Computed values

Within PET-MAD-S 1.6 (machine-learned potential), TlCdI3 [Cmcm] is found to have a lowest ω_opt(Γ) (< 0 if imaginary) of 25.90 1/cm. Within GGA-PBEsol, ZnSiO3 [Cm] (+2% axial strain along [001] at fixed cross-section) (remark: doubtful) is found to have a harmonic mean of the directional hole effective masses of 1.443 m₀. Pr3InO [Pm-3m] was studied in r2SCAN+rVV10, where its density of states within about 0.2 eV of the Fermi energy equals 2.199 states/eV per atom, its electron spin polarization in an energy window around E_F equals 87.11 % and its maximum local spin moment equals 2.189 μ_B. marcasite-type NiSb2 (under biaxial strain of -1.6% in the (010) plane) was studied in r²SCAN, where its density of states within about 0.2 eV of the Fermi energy equals 0.384 states/eV per atom, its E(ε) − E(0) equals 6.969 meV atom⁻¹ and its average in-plane stress (σ_xx + σ_yy)/2 (tensile > 0) equals -3.395 GPa. Within DFT-LDA, ferruccite (NaBF4) [Cmcm] (-1% biaxial strain in the (001) plane) is found to have a computed energy band gap of 8.4 eV. FeNiBi2 [Cmmm] was studied in DFT-LDA (remark: doubtful: it includes the strain energy of another functional's geometry), where its heat of formation equals 0.4 eV per atom. MoSTe [R3m] was studied in DFT-LDA, where its average volume per atom equals 20 Å³ per atom. YScAlN3 [Imm2] (under biaxial strain of -1% in the (010) plane) was studied in PET-OMat-S (machine-learned potential), where its E(ε) − E(0) equals 2.892 meV atom⁻¹ and its average in-plane stress (σ_xx + σ_yy)/2 (tensile > 0) equals -4.087 GPa.